La₃Pd₄Cu₂ [No. 12] / r2SCAN / bulk modulus B 85 GPa
FeCoRh₆ [No. 123] / r2SCAN / bulk modulus B 248 GPa
Ba3Sr4In [P4/mmm] / r2SCAN / bulk modulus B 13 GPa
Yb₂Zn₃Ge₃ [No. 12] / r2SCAN / bulk modulus B 72 GPa
Tb₅Au₂Bi [No. 140] / r2SCAN / bulk modulus B 66 GPa
SrYAl₃O₇ [No. 35] / r2SCAN / bulk modulus B 119 GPa
VFeRhZn [No. 216] / r2SCAN / bulk modulus B 177 GPa
Ti₃InAl₂ [No. 123] / r2SCAN / bulk modulus B 116 GPa
Ba₇Ir₁₂B₁₂ [No. 166] / r2SCAN / bulk modulus B 116 GPa
C₂₈H₂₈CdCl₂N₈ [No. 2] / r2SCAN+rVV10 / bulk modulus B 16 GPa
RbTlO₂ [No. 166] / r2SCAN / bulk modulus B 83 GPa
Mg₁₀AuBi₄ [No. 87] / r2SCAN+rVV10 / bulk modulus B 40 GPa
Ba₂Pd₃ZnGa₄ [No. 115] / r2SCAN / bulk modulus B 69 GPa
Y8ZnAl2 [C2/m] / r2SCAN / bulk modulus B 48 GPa
Mg₃RhSn₂ [No. 71] / r2SCAN / bulk modulus B 67 GPa
Pd₃Pt₂Ag [No. 123] / r2SCAN / bulk modulus B 189 GPa
BaSrCoF6 [P-31c] / r2SCAN+U / bulk modulus B 54 GPa
PtO2N2 [R-3m] / r2SCAN+rVV10 / bulk modulus B 47 GPa
Sc₄ZrCu [No. 123] / r2SCAN / bulk modulus B 67 GPa
V2Pd4Pt3 [C2/m] / r2SCAN / bulk modulus B 208 GPa
La₂Ru₂Ga₂B [No. 12] / r2SCAN / bulk modulus B 78 GPa
AgC₃O₄N [No. 61] / r2SCAN / bulk modulus B 38 GPa
Sr₂LaMoO₆ [No. 14] / r2SCAN+U / bulk modulus B 129 GPa
BiSe2 [C2/m] / r2SCAN+rVV10 / bulk modulus B 31 GPa
Ba₃Mg₇In₂ [No. 10] / r2SCAN / bulk modulus B 26 GPa
Sr₂LaAg₂ [No. 127] / r2SCAN / bulk modulus B 32 GPa
ScTi₅N₆ [No. 12] / r2SCAN / bulk modulus B 281 GPa
YCoAl₂ [No. 63] / r2SCAN / bulk modulus B 95 GPa
Y₃Sc₃RhSi₂ [No. 38] / r2SCAN / bulk modulus B 82 GPa
FePt₆Cu₅ [No. 71] / r2SCAN / bulk modulus B 216 GPa
Sr2MgAg3Sb4 [P-4m2] / r2SCAN+rVV10 / bulk modulus B 57 GPa
C14H9Cu2N5S2 [P21] / r2SCAN+rVV10 / bulk modulus B 23 GPa